DFT results

C10H10AgClN4O4S in P21212, #18 by r2SCAN+rVV10 -> E_above_hull 517 meV/atom, cohesive energy (E_coh) 4.50 eV per atom, calculated density 2.16 g/cm³
AlRu5Si2Zr2 in P4/mbm, #127 by r2SCAN -> formation enthalpy -0.8 eV per atom
Ba2P2Si in P21/c, #14 by r2SCAN+rVV10 -> second-order elastic constant C11 85.2 GPa, second-order elastic constant C12 24.6 GPa, second-order elastic constant C13 17.7 GPa, second-order elastic constant C22 77.8 GPa, second-order elastic constant C23 23.9 GPa, second-order elastic constant C33 97.2 GPa
La2Pt3Zn2 in Cmcm, #63 by r2SCAN -> λ_dip (reflectance) 510 nm, reflectance at the dip 45 %
AgNPdSr2 in P4/mmm, #123 by r2SCAN -> V/N 22 Å³ per atom
Ga6Tb in P4/nbm, #125 by r2SCAN -> calculated density 7.26 g/cm³
Au2InY in P63/mmc, #194 by r2SCAN -> imaginary dielectric function ε2 (interband only) at 3 eV 11, imaginary dielectric function ε2 (interband only) at 5 eV 7.4
C2PSeTi4 in P-6m2, #187 by r2SCAN -> V/N 13 Å³ per atom